transport of a substitutional Co atom with an accompanying vacancy on the Rh sublattice along the Σ3 (111)[1-10] symmetric tilt grain boundary of CsCl-prototype RhAl; RPBE (remark: not checked against measurements); defect formation energy at the boundary minus that of the same defect in bulk RhAl -0.16 eV